DFT results

Calculations on Sb substituting for Hg (site 2 of 2) in MgHgZnS3 (P3m1) (1 in 6) with r2SCAN0 (remark: doubtful) yield a total magnetic moment per cell of 0.500 μ_B and a largest local spin magnetic moment μ$_{spin}$ of 0.083 μ_B.
With r2SCAN meta-GGA, we obtain for gallium replacing copper (site 2 of 3) in η2-AlCu (Ga doping level: 10%) a D(E) averaged from about 0.4 eV below to about 0.4 eV above E$_F$ of 0.215 states/eV per atom.
With DFT (PBEsol), we obtain for the (100) face of MoNi$_2$Si$_2$ (P4/mbm, tetragonal) (film 13.4 angstroms in thickness) a D(E) averaged from about 0.2 eV below to about 0.2 eV above E$_F$ of 0.494 states/eV per atom.
Calculations on phosphorus replacing nitrogen (site 2 of 4) in Hf$_2$Ti$_3$CN$_4$ (I4mm, tetragonal) (1/20 substitution) with r2SCAN+D3(BJ) yield an energy of substitution of 4.52 eV.
Calculations on IrInO$_4$ (P2/c, monoclinic) with SevenNet-l3i5 (machine-learned potential) yield a formation energy from the elements of -0.99 eV/atom.
With HSE06 hybrid DFT, we obtain for Co2Cu2Ni3 (P-1) a calculated bandgap energy of 0.00 eV.
Calculations on Sc$_3$AsS (P2$_1$/m, monoclinic) with HSE06 hybrid DFT yield a calculated bandgap energy of 0.00 eV.
Calculations on GeSi3C3Sn (P3m1) with GFN1-xTB (tight binding) yield a D(E) averaged from about 0.4 eV below to about 0.4 eV above E$_F$ of 0.100 states/eV per atom, an isotropic shear modulus μ (Hill approximation) of 68.39 GPa, an aggregate Young's modulus Y (VRH) of 176.2 GPa, a second-order elastic constant C$_{11}$ of 229.9 GPa, a second-order elastic constant C$_{12}$ of 77.53 GPa and a second-order elastic constant C$_{13}$ of 86.12 GPa.